DFT results

Compound  Symmetry  Functional  Result  measured
Ir1 O16 Si7  C2  r²SCAN  E_form -2.64 eV atom⁻¹  -
normal spinel Mg2SnO4  Fd-3m  r²SCAN+U  theoretical density 4.88 g cm⁻³; energy above the convex hull of competing phases 37 meV atom⁻¹  density = 4.74 g/cm³